First-principles data

## (010)-oriented BeK<sub>2</sub>O<sub>2</sub> surface (#14)
r2SCAN+rVV10 results
ionization potential: 3.06 eV

## N<sub>5</sub>RbZr<sub>4</sub> (#166)
r2SCAN+rVV10 results
calculated band gap: 0.00 eV

## behierite (tantalum borate)
DFT (r2SCAN) results
bulk modulus: 299 GPa

## SrBeS2 (I-42d), (110) surface
DFT (r2SCAN) results
ionization potential: 4.55 eV